Computed values

| crystal | symmetry | system | method | result |
|---|---|---|---|---|
| ZrPd<sub>2</sub> | I4/mmm, tetragonal | - | DFT-r2SCAN | plasma energy ħω_p (r2SCAN) 4.51 eV; electrical resistivity of a square nanowire 8 nm wide at room temperature (r2SCAN) 26.8 μΩ·cm; Ziman resistivity ρ<sub>e</sub>-ph at T = 77 K (r²SCAN) 2.96 μΩ·cm; τ<sub>Drude</sub> (300 K, r2SCAN) 15.2 fs; phonon-limited TCR at room temperature 0.351 % per K; r2SCAN electrical resistivity anisotropy ratio (max/min) 1.88 |
| CePd5Ag2 | I4/mmm | - | the bands' velocities (r2SCAN, with PBEsol's spin-orbit correction) | plasma energy ħω_p (r2SCAN) 1.85 eV |
| BiSc3Te2 | Cmcm | spin-orbit: if heavy | the bands' velocities (r2SCAN, with PBEsol's spin-orbit correction) | plasma energy ħω_p (r2SCAN) 3.02 eV |
| Tb<sub>2</sub>NiIr | P2<sub>1</sub>/m, monoclinic | - | DFT-r2SCAN | plasma energy ħω_p (r2SCAN) 3.67 eV; electrical resistivity of a square nanowire 8 nm wide at room temperature (r2SCAN) 39.6 μΩ·cm; Ziman resistivity ρ<sub>e</sub>-ph at T = 77 K (r²SCAN) 5.43 μΩ·cm; τ<sub>Drude</sub> (300 K, r2SCAN) 13.8 fs; phonon-limited (1/ρ)(dρ/dT) at room temperature from r2SCAN 0.345 % per K; electrical resistivity anisotropy ratio (max/min) 1.66 |
| Sr6CuAg | P-31c | - | DFT-r2SCAN | plasma energy ħω_p (r2SCAN) 1.84 eV; electrical resistivity of a square nanowire 8 nm wide at room temperature (r2SCAN) 128.2 μΩ·cm; Ziman resistivity ρ<sub>e</sub>-ph at T = 77 K (r²SCAN) 14.87 μΩ·cm; Drude relaxation time at room temperature 22.6 fs; phonon-limited (1/ρ)(dρ/dT) at room temperature from r2SCAN 0.338 % per K; r2SCAN electrical resistivity anisotropy ratio (max/min) 1.04 |
| Ho<sub>3</sub>P<sub>2</sub>S | Immm, orthorhombic | - | DFT-r2SCAN | plasma energy ħω_p (r2SCAN) 4.60 eV; electrical resistivity of a square nanowire 8 nm wide at room temperature (r2SCAN) 29.4 μΩ·cm; Ziman resistivity ρ<sub>e</sub>-ph at T = 77 K (r²SCAN) 2.00 μΩ·cm; τ<sub>Drude</sub> (300 K, r2SCAN) 16.1 fs; phonon-limited TCR at room temperature 0.377 % per K; r2SCAN electrical resistivity anisotropy ratio (max/min) 1.07 |
| RhAuBi2 | P-3m1 | - | the bands' velocities (r2SCAN, with PBEsol's spin-orbit correction) | plasma energy ħω_p (r2SCAN) 5.25 eV |
| Zr<sub>2</sub>CSb | P6<sub>3</sub>/mmc, hexagonal | - | the bands' velocities (r2SCAN, with PBEsol's spin-orbit correction) | plasma energy ħω_p (r2SCAN) 4.79 eV |